{"compound": "gaseous YCl3(thf)⁺", "system": "doublet, cation of: trichloro(tetrahydrofuran)yttrium", "method": "ωB97X-D3(BJ)", "shortest Y-Cl distance (center to ligand) [Å]": 2.395, "longest Y-Cl distance (center to ligand) [Å]": 2.546, "Y-O distance [Å]": 2.211, "smallest Cl-Y-Cl angle [degrees]": 62, "largest Cl-Y-Cl angle [degrees]": 130, "smallest Cl-Y-O angle [degrees]": 109}